Calculated properties

W2MoS4Te2 [P3m1] was studied in rev-vdW-DF2 (remark: doubtful: the gap is so narrow that the bands may be crossed or inverted), where its computed band gap equals 0.09 eV.